Computed values

orthorhombic intermetallic Fe3RuAl8 in No. 71 by DFT-LDA → mixing energy relative to RuAl2 and FeAl2 in the I4/mmm structure 13.72 meV per atom